First-principles data

Crystal  Symmetry  Functional  Computed band gap [eV]
monoclinic MgBrCl  P2_1/m, no. 11  hybrid DFT (HSE06)  5.96
triclinic C5H6O4  P-1, no. 2  hybrid DFT (HSE06)  5.12
orthorhombic KNbWO6  Ima2, no. 46  hybrid DFT (HSE06)  4.67
Ag3OsBr2F6  C2/m  DFT (r2SCAN)  1.09
tetragonal RbPdVS4  I4/mcm, no. 140  hybrid DFT (HSE06)  2.20
tavorite Li2FeV(PO4)2F2  -  hybrid DFT (HSE06)  2.77
hexagonal CsRb2As  P6_3/mmc, no. 194  hybrid DFT (HSE06)  0.33
NaEuMnH6  F-43m  hybrid DFT (HSE06)  1.37